Computed values

r2SCAN with semicore states predicts that an O atom (bonded to 1 In and 2 Zn at 1.86 to 2.06 Å) in amorphous In-Ga-Zn oxide (In:Ga:Zn = 2:3:1) (defect-free, quenched sample 3) (remark: such values missed their lab check; a learned potential made the glass) has a C_Q(¹⁷O) of 4.61 MHz.
optB88-vdW//rev-vdW-DF2 predicts that Ni(CH$_2$CHCH$_2$)$_2$ on δ-Ni$_2$Si(100) in the b < a < c setting, Ni-terminated, precovered with Si (13.4 nm⁻²) (slab cell with a surface area of 1.05 nm²) (remark: the same calculation in rev-vdW-DF2 missed its lab check on clean surfaces; the surface itself rearranges) has an E$_{ads}$ (negative if bound) of -2.85 eV.
LAK on r2SCAN geometries predicts that an O atom (bonded to 1 Ga and 2 Zn; to 1 Ga and 3 Zn without the defect; 3.24 Å from the defect) at an O vacancy holding one H (charge -1; as H on metal; the missing O was bonded to 1 Ga and 2 Zn; nearest metals Zn at 1.5 Å, Zn at 2.1 Å, Ga at 2.7 Å, Ga at 2.9 Å and Ga at 3.4 Å) in amorphous gallium-zinc oxide (1:1 Ga:Zn) (remark: such values missed their lab check; a learned potential made the glass; metals trap two of the electrons) has a C_Q(¹⁷O) of 3.22 MHz.
HSE06 gives a V_O filled by one H in amorphous Ga-Sn-O, Ga:Sn = 1:1 (E$_F$ at the CBM, chemical potentials referenced to ½O$_2$ and ½H$_2$) (remark: a learned potential made the glass; not checked against measurements) a σ(E$_f$) over sites, q = +1 of 0.34 eV.
r2SCAN+rVV10 gives the reaction O-VO(OiPr)2* + H → O-VO(OiPr)(OCMe2)* + H2 (hydrogen abstraction by a radical; following O-H* + VO(OiPr)3 → O-VO(OiPr)2* + iPrOH; the grafted V is bonded to one O of the surface) on low-cristobalite SiO$_2$(101) with 4.9 single silanol groups per square nanometre (in-plane supercell area 1.63 nm²) a ΔZPE‡ (transition state minus adsorbed state) of -0.06 eV, a zero-point vibrational energy (ZPVE) correction to the TS energy, relative to the separated reactants of -0.06 eV, a ZPE shift of the initial-state adsorption energy (before reaction) of 0.00 eV and a zero-point correction to ΔE$_{rxn}$, from the separated reactants to the separated products of -0.06 eV.
rev-vdW-DF2 predicts that an ordered monolayer of the phosphonic acid C11H25O4P (R-PO(OH)2 → RPO3H* + ½ H2, R = 11-hydroxyundecyl) on bare (111)-oriented rhodium surface (grafting density 4.6 molecules/nm², 2 per simulation cell) has a no. of gauche bonds in tails of 0 per cell, an average number of bonds to the surface of 2 per molecule and an average distance from the adsorbate's O to the surface Rh atoms it is bonded to of 2.12 Å.
r2SCAN+rVV10//rev-vdW-DF2 predicts that the reaction Si2H6* → 2 SiH3* on Co/Si-terminated CoSi(100) precovered with 1.9 (Cp) per nm² (slab cell with a surface area of 1.56 nm²) (remark: not checked against measurements; it may split as it lands; the slab's lower magnetic state isn't used) has a reaction energy with each species adsorbed separately of -0.42 eV.
r²SCAN predicts that rocksalt-structured GaN with 4.17% of its cation sites taken by Be and 4.17% by Sn (stress-free, Ga$_{44}$Be$_2$Sn$_2$N$_{48}$ SQS supercell, one configuration) (remark: not checked against measurements) has a cell parameter a of 4.237 Å.
r²SCAN gives Mn diffusion along the Σ7 (111) twist grain boundary in fcc Cu (remark: this method missed its lab check) a vacancy-mediated migration barrier of substitutional Mn on Cu sites along [3-2-1], as an Mn–vacancy pair of 1.32 eV and a vacancy-mediated migration barrier of substitutional Mn on Cu sites along [14-5], as an Mn–vacancy pair of 1.32 eV.
PBEsol ΔSCF on r2SCAN+rVV10 geometries predicts that a surface Co atom (bonded to 9 Co, and to C of the adsorbate; 0.2 Å above the adsorbate-free surface's top heavy atom; one of 3 alike) beside intact adsorbed tricarbonyl(1,3-cyclohexadiene)ruthenium on bare (0001)-oriented cobalt surface (adsorbed at a surface density of 1.19 × 10¹⁴ per cm²) (remark: its lab check passed, but had no case like this; about the mean of a spin-split line) has a Co 2p3/2 binding energy shift relative to the substrate peak of -0.09 eV.
rev-vdW-DF2 predicts that HfH(cyclo[CCHCHCHCH])Cp adsorbed on Hf/N-terminated HfN(100) has a net charge of the adsorbed species by Bader analysis of -0.70 e, an adsorption-induced work function change at a coverage of one adsorbate per 1.54 nm² of 0.03 eV and a maximum harmonic vibrational wavenumber of the adsorbate of 3163 cm⁻¹.
r²SCAN predicts that an O atom (bonded to 3 Ga; 2.89 Å from the defect) at an O vacancy (charge +2; the missing O was bonded to 3 Ga; nearest metals Ga at 1.8 Å, Ga at 2.5 Å, Ga at 2.5 Å, Ga at 2.5 Å and Ga at 3.1 Å) in amorphous Ga2O3 (remark: not checked against measurements; a learned potential made the glass; includes a lasting rearrangement of the glass; without the cell's charged background, about 0.2 eV higher per unit of positive charge; with the core hole its sign may differ) has an initial-state O 1s core-level binding energy shift relative to the O average in the defect-free film of 0.66 eV and a defect-induced initial-state shift in the O 1s binding energy of the same atom of 0.05 eV.